First-principles data

isolated neutral V–Se atom pair, lowest state found, head-on (180° c.m. scattering), c.m. energies by scalar-relativistic MP2 (remark: not checked against measurements; less sure, as one determinant describes the pair poorly) → distance of closest approach (at 30 eV) 1.280 Å
hydrogenated amorphous silicon carbonitride (SiCN:H) with 39% H (modelled as Si36N22C28H54), reaction Si-H + H2O → Si-OH + H2 of one molecule with one Si-H bond, at one 1.5 Å bond picked for a low transition state, with the attacked Si bonded to 1 H, 1 N and 2 C, and the leaving H to 1 Si by r²SCAN+rVV10 (remark: this method missed its lab check on reaction energies; the glass is a bond-switching model) → free energy of reaction (each gas at 1 bar, with the by-product removed to the gas, 25 °C) -1.18 eV, free energy of reaction (each gas at 1 bar, with the by-product removed to the gas, 400 °C) -1.09 eV, free energy of reaction (each gas at 1 bar, with the by-product removed to the gas, 900 °C) -1.02 eV
Al-terminated θ-CuAl2(100) with 7.8 O atoms per nm², deposited at random and annealed, sample mean, N = 2, first interlayer spacing as cut 1.09 Å to the next (Al) layer, 115 Å² per surface cell by DFT-r2SCAN (remark: the bare face reconstructs in this cell) → mean Al-O bond length between added atoms and the substrate 1.83 Å
P-doped silica glass (PSG, atomic P/Si = 1/8, Si32P4O74 supercell), reaction P-O + H2 → P-H + H-O of one molecule with one P-O bond, pristine network before the molecule arrives, at one representative 1.59 Å bond from the attacked P in its PO4 unit to the leaving O, which bridges 2 P at 133° by r²SCAN+rVV10 (remark: the glass is a bond-switching model) → Bader charge of the attacked P 3.78 e, Bader charge of the leaving O -1.57 e
amorphous Si3N4 with 4.3×10¹⁴ cm⁻² NH2 and 4.3×10¹⁴ cm⁻² NH, reaction N-H* + Ru(EtCp)2 → N-Ru(EtCp)* + EtCpH (Ru(EtCp)2 = bis(ethylcyclopentadienyl)ruthenium) at a full inhibitor layer of butyltrihydroxysilane (bound by Si(nBu)(OH)3 + NH2* → SiC4H11O3* + NH3; 3.4 per nm²), less one molecule per cell,, 1.16 nm² supercell by HSE06-D3(BJ)//r²SCAN+rVV10 (remark: not checked against measurements; an unconfirmed saddle; its edge-sharing tetrahedra may be unusually reactive; one patch of a glass that a learned potential made; the reference layer relaxed to a lower form; the slab has a lower form) → transition-state energy (relative to the separated reactants) 2.60 eV, activation barrier (from the adsorbed state) 3.89 eV, shift of the transition-state energy by the inhibitor (inhibited less uninhibited surface, each at its best site) 0.93 eV
initially bare cubic TaN(100), after replacing 1.3 N per nm² by 3 F each, 0.77 nm² surface cell by r²SCAN+rVV10 (remark: r2SCAN+rVV10's magnetism here may be an artefact; the starting surface has a lower form) → mean Bader charge before the modification (surface Ta bonded to 1 F of the added atoms) 1.90 e, mean Bader charge after the modification (surface Ta bonded to 1 F of the added atoms) 2.01 e, mean length of the intact back bonds to N before the modification (surface Ta bonded to 1 F of the added atoms) 2.184 Å, mean length of the intact back bonds to N after the modification (surface Ta bonded to 1 F of the added atoms) 2.201 Å
V_O defect in amorphous In-Ga-Zn oxide, In/Ga/Zn = 1/2/1, per-site values, averaged by DFT-r2SCAN (remark: a learned potential made the glass; probably too shallow; leaves out levels buried in the valence band, so may be too shallow) → filled Kohn-Sham defect level relative to the conduction band minimum (charge 0) -1.08 eV
bare Si(100), with buckled dimers (p(2×2)) versus amorphous Si3N4 with 4.3 NH2 and 4.3 NH per nm², initial uptake of GeCl4 with no inhibitor, precursor partial pressure 10 Pa by transition-state theory on optB88-vdW//r²SCAN+rVV10 (no better than guessing on published processes) (remark: r2SCAN+rVV10 missed its lab check on sticking probabilities; first steps on ideal surfaces, not a film's selectivity; one patch of a glass that a learned potential made; the slab has a lower form; this approach missed its lab check on selectivity; uptake on bare Si may be too low) → log10 of the uptake rate on bare Si over that on Si3N4 (400 °C) 1.5, log10 of the uptake rate on bare Si over that on Si3N4 (500 °C) 1.6, log10 of the uptake rate on bare Si over that on Si3N4 (600 °C) 1.6
amorphous indium gallium oxide (In:Ga = 1:1 in atomic ratio) with interstitial oxygen, at a site where it rests at charge 0 as a peroxide ion, with O bonded to In at 2.19 Å, In at 2.24 Å, Ga at 2.33 Å, and O bonded to Ga at 1.87 Å, In at 2.36 Å by DFT-r2SCAN (remark: a learned potential made the glass; not checked against measurements, and a related check on crystals missed; one site in one model) → transition level above valence band (0/-2) 0.77 eV
ordered Hf0.5Zr0.5O2 in P-1, triclinic, point defect P(O), ordered alloy, Wyckoff position 2i with 1 Hf, 2 Zr and 1 O neighbors at an average distance of 2.20 Å, most favorable growth conditions for this defect, Δμ_P = 0 eV, Δμ_O = -3.99 eV by r²SCAN with HSE06 band edges (remark: an unsure finite-size correction; not checked against measurements) → formation energy with Fermi level at valence band top (charge +5) -9.88 eV, formation energy with Fermi level at valence band top (charge +4) -6.77 eV
aqueous conversion of [Pb(NO3)(H2O)4]⁺ (roughly square pyramidal, singlet, ligand bound by 1 O) to [Pb(NO3)(H2O)4]⁺ (pentagonal pyramidal, singlet, ligand bound by 2 O), ligand, in any protonation state: nitrate by ωB97M-V/SMD//B3LYP-D4 with no outer waters (remark: not checked against measurements) → standard Gibbs energy change at 25 °C -9.8 kJ/mol
clean Mo(110), reaction [C6H17N2Si]* + Mo(NMe2)4 → NMe2* + [C6H17N2Si]Mo(NMe2)3* (Mo(NMe2)4 = tetrakis(dimethylamido)molybdenum) at a full inhibitor layer of bis(dimethylamino)dimethylsilane (bound by SiMe2(NMe2)2 → SiC6H17N2* + ½ H2; 2.0 per nm²), 1.54 nm² supercell by rev-vdW-DF2//r²SCAN+rVV10 (remark: not checked against measurements; a structure isn't fully relaxed; from a constrained structure, not a true saddle; its electronic state is in doubt) → activation barrier (from the adsorbed state) 3.80 eV
bare Cu(111), reaction [C4H4N]* + HfCl4 → Cl* + [C4H4N]HfCl3* at a full inhibitor layer of pyrrole (bound by pyrrole → C4H4N* + ½ H2; 4.0 per nm²), 1.48 nm² cell, gas at 10 Pa by transition-state theory on rev-vdW-DF2//r²SCAN+rVV10 (remark: not checked against measurements; an unconfirmed saddle; with estimated vibrations) → log10 of the net rate per site in s⁻¹, ignoring competing reactions (150 °C) 4.2, log10 of the net rate per site in s⁻¹, ignoring competing reactions (250 °C) 3.9, log10 of the net rate per site in s⁻¹, ignoring competing reactions (350 °C) 1.7
alpha-Al2O3 in R-3c, La on Al's site, with the pure elements as reservoirs by r²SCAN with HSE06 band edges (remark: not converged with the cell's size; not checked against measurements) → formation energy with Fermi level in mid gap 3.45 eV, most stable charge with Fermi level in mid gap 0.00 e
the 180° domain wall on (010) in polar orthorhombic (Pca21) HfO2, with the tetragonal pattern reversed and the polar layers in register, which is locally Pbca, strained across the polar axis by +3% along a and 0% along b by LDA on r²SCAN+rVV10 geometries (remark: not checked against measurements) → wall energy -17.5 mJ/m², barrier for the whole wall to move one step (with oxygen staying in its cation tetrahedron) 740.5 mJ/m²
bare RuO2(110), reaction aniline → C6H6N* + H* (by C-H scission), 1.18 nm² cell by rev-vdW-DF2//r²SCAN+rVV10 (remark: r2SCAN+rVV10 missed its lab check on barriers; its electronic state is in doubt; r2SCAN+rVV10's magnetism here may be an artefact) → activation barrier (from the adsorbed state) 0.61 eV, transition-state energy (relative to the separated reactants) -1.70 eV